DFT results

With PBEsol, we obtain for a stack of monoclinic HfO2(010) between TiN(001) electrodes with 3.7 more O per nm² (interface no. 2) (remark: one small model of the interface; the same calculation in HSE06 failed its lab check) a metal/oxide electron barrier height of 1.47 eV.